Calculated properties

At the PBEsol on HSE06 geometries level, ruthenium replacing silicon in beta-carborundum (3C polytype, charge +1, spin 1/2, about D2d symmetry, nucleus: C with 3 Si at 1.90 to 1.92 Å and 1 Ru at 1.96 Å, 1.96 Å from the atom with the most spin, mean of 4 alike) shows an A_iso(¹³C) of -6.06 MHz, a dipolar ¹³C hyperfine coupling constant T (A∥ = a_iso + 2T) of 3.64 MHz and a spin-up minus spin-down electron count in the atom's Voronoi cell of 0.036 electrons.
At the DD-PBE0 on HSE06 geometries level, Si on C's site next to interstitial C in C (space group Fd-3m) (charge +1, spin 1/2, about Cs symmetry, nucleus: C with 4 C at 1.48 to 1.58 Å, 2.18 Å from the atom with the most spin, mean of 2 alike) shows an A_iso(¹³C) of 26.5 MHz, a dipolar ¹³C hyperfine coupling constant T (A∥ = a_iso + 2T) of 2.52 MHz and a spin-up minus spin-down electron count in the atom's Voronoi cell of 0.019 electrons.